Formula, Space group, System, Theory, Remark, Result
cubic Ir-Al compound Ir3Al, "Pm-3m, cubic", "neutral Al-on-Ir antisite defect, 32-atom cell", PBEsol, -, DOS within ~0.4 eV of EF 0.915 states/eV per atom
CoCu, P-6m2, -, PBE, -, DOS within ~0.4 eV of EF 0.876 states/eV per atom; spin polarization P close to the Fermi level -63.34 %; maximum local spin moment 1.598 Bohr magnetons
trigonal copper zinc sulfide (CuZnS2), "P3m1, trigonal", under +2% of biaxial strain in the (0001) plane, PBEsol, -, DOS within ~0.4 eV of EF 0.510 states/eV per atom
AlGa3N2P2, P3m1, "neutral P vacancy (next to 3 Al and 1 Ga), under +2.4% of biaxial strain in the (0001) plane, 32-atom cell", PBE, -, DOS within ~0.4 eV of EF 0.095 states/eV per atom
rhombohedral zinc germanium arsenide, "R3m, rhombohedral", "neutral Li interstitial, 28-atom cell", r2SCAN, -, DOS within ~0.4 eV of EF 0.142 states/eV per atom
Mo2SeTe3, P21/m, -, r2SCAN+D3(BJ), -, DOS within ~0.4 eV of EF 0.298 states/eV per atom
trigonal copper cadmium tin oxide (Cu2CdSnO4), "P312, trigonal", -, r2SCAN, doubtful, DOS within ~0.4 eV of EF 0.142 states/eV per atom
monoclinic cesium rubidium lanthanum silicide (CsRbLa2Si8), "C2, monoclinic", -, LDA, -, "DOS within ~0.4 eV of EF 0.318 states/eV per atom; energy of mixing ΔE_mix (reference states: CsLaSi4 and RbLaSi4, both in space group C2221) 2.915 meV atom⁻¹"
WVSe2Te2, P-6m2, "S substituting for Se, 1 in 8", optB86b-vdW, -, DOS within ~0.4 eV of EF 0.346 states/eV per atom; spin polarization P close to the Fermi level -26.05 %; total spin magnetic moment of the cell 3.816 Bohr magnetons; maximum local spin moment 0.887 Bohr magnetons
hexagonal yttrium disilicide, "P6/mmm, hexagonal", "Ge atom occupying a Si lattice site, 25% Ge", RPBE, -, DOS within ~0.4 eV of EF 0.491 states/eV per atom
BaCu3O4, Cmmm, -, WC, -, DOS within ~0.4 eV of EF 0.353 states/eV per atom
hexagonal Ti-Ga compound Ti5Ga3, "P6_3/mcm, hexagonal", "Zn atom occupying a Ga lattice site, 16.7% Zn", PBE, -, DOS within ~0.4 eV of EF 1.069 states/eV per atom
tetragonal Mg3Cu2As2Te, "P4/mmm, tetragonal", "neutral Te-site vacancy, 32-atom cell", PBEsol, -, DOS within ~0.4 eV of EF 0.316 states/eV per atom
orthorhombic Ti-Ta-Al compound TiTaAl2, "Amm2, orthorhombic", "neutral Al-site vacancy (next to 4 Al, 6 Ta and 2 Ti), 24-atom cell", PBEsol, -, DOS within ~0.4 eV of EF 0.752 states/eV per atom
trigonal Mo3ReS7Te, "P3m1, trigonal", "neutral F interstitial, 36-atom cell", rVV10, -, DOS within ~0.4 eV of EF 0.150 states/eV per atom
ScTaMo4, F-43m, "W substituting for Mo, 25% W", revPBE, -, DOS within ~0.4 eV of EF 0.541 states/eV per atom
SnSi3C2Ge2, P3m1, "neutral Ge-on-Sn antisite, 32-atom cell", PW91, doubtful, DOS within ~0.4 eV of EF 0.111 states/eV per atom
trigonal zirconium tungsten molybdenum sulfide (Zr2WMoS8), "P3m1, trigonal", "neutral S-site vacancy (site 4 of 8), 36-atom cell", RPBE, "doubtful: the average over energy may be far from the value at the Fermi level itself, and can even change the other way", DOS within ~0.4 eV of EF 0.200 states/eV per atom
tetragonal Hf-Ti compound HfTi3, "P4/mmm, tetragonal", "Ta atom occupying a Hf lattice site, 1 in 8", PBE, -, DOS within ~0.4 eV of EF 1.687 states/eV per atom
hexagonal titanium mononitride, "P-6m2, hexagonal", -, PBEsol, -, DOS within ~0.4 eV of EF 0.662 states/eV per atom; spin polarization P close to the Fermi level 16.89 %; maximum local spin moment 0.249 Bohr magnetons
rock-salt zirconium mononitride, "Fm-3m, cubic", "neutral C interstitial, 32-atom cell", PBE, -, DOS within ~0.4 eV of EF 0.301 states/eV per atom
monoclinic molybdenum ditelluride, "P2_1/m, monoclinic", "Bi atom occupying a Te lattice site (site 2 of 4), 6.25% Bi", r2SCAN+D3(BJ), -, DOS within ~0.4 eV of EF 0.324 states/eV per atom
Cu3Au-type Ag3Au, -, -, WC, -, DOS within ~0.4 eV of EF 0.272 states/eV per atom; mixing energy relative to Ag and Au in the Fm-3m structure -47.08 meV atom⁻¹
trigonal indium gallium antimonide (In2GaSb3), "P3m1, trigonal", "Hg atom occupying an In lattice site (site 2 of 2), 1 in 8", PBEsol, -, DOS within ~0.4 eV of EF 0.151 states/eV per atom